Calculated properties

Compound & Space group & System & Method & Remark & Result \\
\hline
bare buckled-dimer Ge(100)-p(2×2) + O (3.1 nm⁻²) & - & recoil ejection of Ge from the surface, kick along the outward normal to the Ge atom, which has 1 Ge-Ge and 3 Ge-O bonds to the surface and is outermost, 1.28 nm² cell at 0 K & r2SCAN molecular dynamics & not checked against measurements & estimated residual outward kinetic energy of GeO after escape, for a recoil energy of 5.088 eV 0.95 eV; estimated residual outward kinetic energy of GeO after escape, for a recoil energy of 6.318 eV 2.13 eV; estimated residual outward kinetic energy of GeO after escape, for a recoil energy of 10.53 eV 5.93 eV \\
beta-silicon nitride & - & (Hf$_\text{Si}$–Ge$_\text{Si}$) defect complex, charge -1, spin 1/2, about C1 symmetry, nucleus: Si with 4 N at 1.68 to 1.78 Å, 2.89 Å from the atom with the most spin, the higher in isotropic coupling's size of 2 such & DD-PBE0 on HSE06 geometries & this charge is never the stable one & N↑ − N↓ in the atom's Voronoi cell 0.111 electrons \\
4H-silicon carbide & P6$_{3}$mc & (Mg$_\text{Si}$–F$_\text{C}$) defect complex, lowest-energy configuration for each charge state & r2SCAN & not checked against measurements & algebraically smallest eigenvalue of P$_{ij}$, the elastic dipole tensor, in the +1 charge state with E$_{F}$ at the valence-band edge (positive if the crystal expands) 9.5 eV; intermediate principal double-force moment of the defect (elastic dipole, positive = expansive), charge +1, Fermi level at the top of the valence band 12.7 eV; largest elastic dipole eigenvalue at charge +1, Fermi energy at the valence-band maximum (positive if the lattice expands) 17.1 eV \\
aqueous [Cu(C6H18N4)]⁺ & - & roughly tetrahedral, singlet, ligand bound by 4 amine N; ligand, in any protonation state: triethylenetetramine & B3LYP-D4/C-PCM with no outer waters & - & shortest Cu–N(amine) bond length 2.048 angstrom; longest bond length from Cu to the ligand's amine N 2.290 angstrom \\
Sn-doped InN (P63mc, 2.78% of In sites substituted, 8.9×10²⁰ cm⁻³) & - & periodically repeated neutral dopants, lattice constants fixed at the undoped r2SCAN values, no SOC & HSE06 on r2SCAN geometries & this method missed its lab check & c-axis electron conductivity mass of the pristine host under equivalent rigid-band n-type doping 0.361 m_e; optical effective mass normal to c of the undoped host at the same electron density in the rigid-band approximation 0.396 m_e \\
H$_{2}$O(ads) on CH$_{3}$-precovered Ru(0001) with a CH$_{3}$ areal density of 6.9 × 10^14 cm⁻² & - & slab cell with a surface area of 1.02 nm² & rev-vdW-DF2 & this method missed its lab check on clean surfaces & binding energy to the surface (negative if bound) -0.36 eV; adsorption energy difference from the bare surface (positive if weaker) 0.25 eV \\
BP (F-43m) with a substitutional tin concentration of 1.3×10²¹ cm⁻³ (3.12% of the boron sublattice) & - & periodically repeated neutral dopants, lattice constants fixed at the undoped r2SCAN values, no SOC & r2SCAN & not checked against measurements & Fermi energy E$_{F}$ above the conduction-band minimum (CBM) 0.277 eV \\
bilayer of GaSe-type GaInS2 (S-Ga-In-S from the bottom) on GaSe in AbbA BccB stacking & - & registry given bottom first, anions in caps, strained to a shared lattice constant a & r2SCAN+rVV10 & not checked against measurements & interlayer distance between facing atomic planes 3.212 angstrom; electrostatic potential offset between vacuum plateaus (top minus bottom) -407.6 mV; interlayer C-mode frequency (rigid-layer approximation) 14.4 cm-1; LB mode frequency (rigid-layer approximation) 25.8 cm-1; interlayer charge transfer (electrons moved from the lower to the upper layer) 1.10 ×10¹² cm⁻² \\
amorphous La2Si2O7 & - & reaction Si-O + HBr → Si-Br + H-O of one molecule with one Si-O bond, at one 1.61 Å bond picked for a low transition state, with the attacked Si bonded to 4 O, and the leaving O to 1 Si and 2 La at angles of 97° and 113° to the bond & rev-vdW-DF2 on r2SCAN+rVV10 geometries & the same calculation in r2SCAN+rVV10 missed its lab check on reaction energies; a learned potential made the glass; other bonds change too; the search is unsure in glasses with a metal; the molecule splits at another bond first; the attacked bond doesn't fully break & overall reaction energy from the free gas molecule and guest-free glass to the product (negative if downhill) 0.40 eV \\
clean GaP (110) facet & - & reaction Mg (adatom) + Ga (top layer) → Mg (top layer) + Ga (adatom) (incorporation of an adatom), in-plane supercell area 1.25 nm² & RPBE//r2SCAN+rVV10 & not checked against measurements & incorporation energy ΔE (exothermic negative) -0.36 eV \\
ordered Hf$_{0.5}$Zr$_{0.5}$O$_{2}$ & Pc & (N$_\text{O}$–Ga$_\text{Hf}$) defect complex, polar orthorhombic phase, Hf and Zr in alternate (001) planes, charge -1, spin 1/2, on the O site with 2 Hf and 1 Zr at a mean 2.11 Å, about C1 symmetry, nucleus: O with 1 Hf at 2.00 Å, 1 Ga at 2.10 Å and 1 Zr at 2.11 Å, 2.7 Å from the atom with the most spin & DD-PBE0 on HSE06 geometries & this charge is never the stable one & a$_{iso}$(¹⁷O) -5.56 MHz; electron–nuclear dipolar coupling constant T for ¹⁷O (A∥ = A$_{iso}$ + 2T) -3.76 MHz; N↑ − N↓ in the atom's Voronoi cell 0.020 electrons \\
interstitial O near the interface of amorphous HfO2 on amorphous InGaZnO4 & - & 0.7 Å into the amorphous InGaZnO4 from interface 1, bonded to 1 In + 1 O at charge +1, bonded to 1 Ga + 1 In + 1 Zn at charge -2 & HISS & one site in one model; includes a wider rearrangement of the stack; the defect moves or rebonds away from this site; not converged with the cell's size; its depth differs with its charge; the same calculation in HSE06 missed its lab check & defect effective U parameter centered on charge state -1 -1.03 eV \\
the reaction SiFI2* → SiI2* + F* on Si/Ti-terminated Ti5Si3(0001) & - & - & harmonic transition-state theory on optB88-vdW//rev-vdW-DF2 & the same calculation in rev-vdW-DF2 missed its lab check on barriers; the program warned about an electronic state; the saddle has no imaginary mode on a rigid slab; the barrier may be too low, as DFT didn't follow the whole path & log10 of the forward rate constant in s⁻¹ at 200 °C 6.0; log10 of the forward rate constant in s⁻¹ at 300 °C 7.2; log10 of the forward rate constant in s⁻¹ at 400 °C 8.0; base-10 logarithm of the per-site reverse rate constant in s⁻¹ at 300 °C and unit coverages -3.7 \\
Se-substituted cubic BN (F-43m) ([Se] = 2.7×10²¹ cm⁻³, 3.12% of N sites) & - & periodically repeated neutral dopants, lattice constants fixed at the undoped r2SCAN values, no SOC & HSE06 on r2SCAN geometries & not checked against measurements & VBM energy of the doped crystal relative to the pristine VBM, after alignment at the host cores 0.167 eV; spectral weight retained by the valence band edge 88 %; Se character of the VBM 9.6 %; ΔE$_{CBM}$ (doped minus undoped, host cores aligned) -0.325 eV; unfolded weight at the conduction band edge E$_{c}$ 98 %; Se contribution to the conduction band minimum 6.0 % \\
Si(110), with one H on each top Si atom, then modified (added HF: 0.8 per nm²) & - & recoil ejection of SiHF from the surface, kick along the outward normal to the group SiHF as a whole, which has 2 Si-Si bonds to the surface and whose Si lies 1.45 Å below the highest atom, 1.25 nm² cell at 0 K, one trajectory after a recoil of 6.557 eV & r2SCAN molecular dynamics & - & potential energy gained by the system at time 10.3 fs 0.75 eV; potential energy gained by the system at time 22.3 fs 2.23 eV; potential energy gained by the system at time 35.8 fs 3.67 eV; potential energy gained by the system at time 55.3 fs 4.93 eV; potential energy gained by the system at time 86.8 fs 5.66 eV \\
zinc-blende gallium phosphide & F$\bar{4}$3m & (Si$_\text{Ga}$–Mg$_\text{Ga}$) defect complex, charge 0, Cs symmetry, local vibrational mode: the 2nd highest of 4 found about its light atoms & HSE06 at r2SCAN's lattice & - & vibrational wavenumber in the harmonic approximation using a cell with 64 sites and a single k point 464 cm-1 \\